DFT results

crystal	space group	method	volume per atom [Å³/atom]
CuHfIrPt	Pmmm, No. 47	r2SCAN	15.1
Sc5NiPd2	Pbam	r2SCAN	19.1
VCoGa	P-62m	r2SCAN	12.3
TiMoAs4	Cm	r2SCAN	17.3